{"compound": "triclinic Sr₄Ca₆Pd₃Ir", "space_group": "No. 1", "method": "LDA", "remark": "doubtful: it includes the strain energy of another functional's geometry", "energy of mixing from Sr2Ca3Ir2 and Sr2Ca3Pd2 in the C2/m structure [meV/atom]": -9.342}
{"compound": "triclinic Sr₂Ca₃IrPd", "space_group": "No. 2", "method": "WC", "remark": "doubtful: it includes the strain energy of another functional's geometry", "energy of mixing from Sr2Ca3Ir2 and Sr2Ca3Pd2 in the C2/m structure [meV/atom]": -11.15}